bare TiN(100), reaction [C2H6N]* + MoCp2H2 → H* + [C2H6N]MoH(C5H5)2 (MoCp2H2 = bis(cyclopentadienyl)dihydridomolybdenum) at a full inhibitor layer of bis(dimethylamino)dimethylsilane (bound by SiMe2(NMe2)2 → SiC4H12N* + C2H6N*; 1.1 per nm²), 1.78 nm² cell | rev-vdW-DF2//r2SCAN+rVV10 (remark: not checked against measurements; from a constrained structure, not a true saddle; the true top may be higher) | transition-state energy relative to the separated reactants 2.34 eV
amorphous Al2O3 with 7.2 OH/nm², reaction O-H* + AlMe3 → O-AlMe2* + CH4 (AlMe3 = trimethylaluminium), simulation cell cross-section 1.11 nm² | HSE06-D3(BJ)//r2SCAN+rVV10 (remark: r2SCAN+rVV10 missed its lab check on barriers; a lower path may exist; one patch of a glass that a learned potential made; the slab has a lower form) | transition-state energy relative to the separated reactants -1.45 eV
bare Ru(0001) surface, reaction HfCp(NMe2)3 → C11H22HfN3* + H* (by C-H scission; HfCp(NMe2)3 = (cyclopentadienyl)tris(dimethylamido)hafnium) at a full inhibitor layer of butanal (bound by butanal → C4H7O* + ½ H2; 3.8 per nm²), simulation cell cross-section 1.57 nm² | optB88-vdW//r2SCAN+rVV10 (remark: not checked against measurements; an unconfirmed saddle) | transition-state energy relative to the separated reactants 0.21 eV | activation energy from the adsorbed state 1.17 eV | transition-state energy difference between the inhibited and uninhibited surfaces (inhibited − uninhibited, each at its best site) 2.38 eV
bare Mo(110) surface, reaction C6H17N2Si* + H2O → SiMe2(NMe2)2 + OH* at a full inhibitor layer of bis(dimethylamino)dimethylsilane (bound by SiMe2(NMe2)2 → SiC6H17N2* + ½ H2; 2.0 per nm²), simulation cell cross-section 1.54 nm² | optB88-vdW//r2SCAN+rVV10 (remark: r2SCAN+rVV10 missed its lab check on layers' densities and losses) | transition-state energy relative to the separated reactants 0.30 eV
bare W(110) surface, reaction [S]* + SiH3(NiPr2) → NiPr2* + [S]SiH3 (SiH3(NiPr2) = (diisopropylamino)silane) at a full inhibitor layer of butanethiol (bound by BuSH → C4H9* + S* + ½ H2; 2.7 per nm²), simulation cell cross-section 1.48 nm² | rev-vdW-DF2//r2SCAN+rVV10 (remark: not checked against measurements; from a constrained structure, not a true saddle) | transition-state energy relative to the separated reactants 2.97 eV | activation energy from the adsorbed state 4.15 eV
amorphous Si3N4 with 4.3 NH2 and 4.3 NH per nm², reaction WF6 → WF5* + F* at a full inhibitor layer of acetic acid (bound by AcOH + NH2* → C2H3O2* + NH3; 4.3 per nm²), less one molecule per cell,, 1.16 nm² cell | rev-vdW-DF2//r2SCAN+rVV10 (remark: not checked against measurements; its edge-sharing tetrahedra may be unusually reactive; one patch of a glass that a learned potential made; the slab has a lower form) | transition-state energy relative to the separated reactants 0.12 eV | activation energy from the adsorbed state 0.60 eV | transition-state energy difference between the inhibited and uninhibited surfaces (inhibited − uninhibited, each at its best site) 0.44 eV | energy change of reaction from isolated reactants to adsorbed products -0.80 eV
amorphous SiO2 with 4.1 OH per nm², reaction O-[C5H13O2Si]* + Ru(EtCp)(dmpd) → O-Ru(EtCp)* + [C5H13O2Si]dmpd (Ru(EtCp)(dmpd) = (2,4-dimethylpentadienyl)(ethylcyclopentadienyl)ruthenium) at a full inhibitor layer of trimethoxy(propyl)silane (bound by Si(nPr)(OMe)3 + H* → SiC5H13O2* + CH4O; 2.8 per nm²), 1.45 nm² cell | r2SCAN+rVV10 (remark: not checked against measurements; a structure isn't fully relaxed; from a constrained structure, not a true saddle; one patch of a glass that a learned potential made; the slab has a lower form) | transition-state energy relative to the separated reactants 4.86 eV | activation energy from the adsorbed state 5.50 eV
bare Cu(111) surface, reaction MoO2Cl2 → MoO2Cl* + Cl* at a full inhibitor layer of acetic acid (bound by AcOH → C2H3O2* + ½ H2; 6.7 per nm²), less one molecule per cell,, simulation cell cross-section 1.48 nm² | r2SCAN+rVV10 (remark: not checked against measurements; from a constrained structure, not a true saddle; the inhibitors move aside, over an unknown barrier; the top may be a constrained point on the way into the layer) | transition-state energy relative to the separated reactants -0.99 eV | transition-state energy difference between the inhibited and uninhibited surfaces (inhibited − uninhibited, each at its best site) 0.38 eV
amorphous HfO2 with 6.7 OH/nm², reaction [C5H7O2]* + HfCp2Me2 → Me* + [C5H7O2]Hf(C5H5)2Me* (HfCp2Me2 = bis(cyclopentadienyl)dimethylhafnium) at a full inhibitor layer of acetylacetone (enol) (bound by Hacac + OH* → C5H7O2* + H2O; 3.3 per nm²), simulation cell cross-section 1.19 nm² | ωB97M-V//r2SCAN+rVV10 (remark: not checked against measurements; a higher saddle may lie on the way; an unconfirmed saddle; one patch of a glass that a learned potential made) | transition-state energy relative to the separated reactants 1.01 eV | activation energy from the adsorbed state 1.77 eV